We ran r2SCAN+rVV10 on a freestanding HfO₂ membrane with (110) faces and 6 cation layers, derived from the tetragonal P42/nmc polymorph (planes indexed using lattice constants 3.6, 3.6, 5.2 Å, after adsorption of 2 NH₃ on each face of the 26 Å² cell) (remark: not checked against measurements; the film left that phase as it relaxed, and what it became depends on the search; the phase may yet survive in DFT) and found that its excess energy per surface area (mean of both faces, relative to the crystal and free NH3 at 0 K) is 0.377 J/m² and its energy relative to the bulk monoclinic (P21/c) phase and free NH3 at 0 K is 229.8 meV per cation.